First-principles data

According to HSE12s, the (11-20) surface of ScPd2Ga (space group P63/mmc) (10.6 Å film) has a work function Φ of 4.1 eV. According to HSE12s, a (11-20)-oriented surface of Ge4NiPd2 (space group R-3m) (7.7 Å thick film) has a calculated electronic band gap of 0.0 eV. According to r²SCAN+D3(BJ), Ti4VN4 (space group I4/m) has a ΔH_f of -1.8 eV per atom. According to rev-vdW-DF2+U, an yttrium dopant on a calcium site (Y_Ca) in Ca6O8V (space group Fm-3m) (1 out of 12) (remark: doubtful: the average over energy may be far from the value at the Fermi level itself, and can even change the other way) has a density of electronic states g(E) within roughly 0.4 eV on either side of the Fermi level of 0.092 states/eV per atom. At the HSE06+D3(BJ) level, a sheet of TiSn2Pt2Se10 (space group C2/m) (1 layer) (remark: doubtful: it includes the strain energy of another functional's geometry) shows a ΔH_f of -0.4 eV per atom. At the GGA-PBEsol level, Ta substituting for Sn in L12 Ni3Sn (space group Pm-3m) (1 in 8) shows a density of electronic states g(E) within roughly 0.4 eV on either side of the Fermi level of 0.608 states/eV per atom. According to r²SCAN+rVV10, a (100)-oriented surface of CuNb6Ni (space group I4/mmm) (4.6 Å thick film) has an E_surf of 2.4 J m-2. At the SCAN level, Cu3BiS4 (space group P-43m) shows a density of electronic states g(E) within roughly 0.4 eV on either side of the Fermi level of 0.589 states/eV per atom.